crystal  space group  method  result
NdBi2O4Cl  P4/mmm  r²SCAN  ω_max 564 cm^-1; average phonon frequency 251 cm^-1; Debye temperature from the mean lattice vibrational frequency 482 K; largest phonon band gap 0 cm^-1; ZPE 46.7 meV per atom; cv at 298 K 0.259 J/(g K)
K4SrU3O12  Im-3m  r²SCAN with spin–orbit coupling  Seebeck coefficient S of the undoped material at 900 K 983 μV/K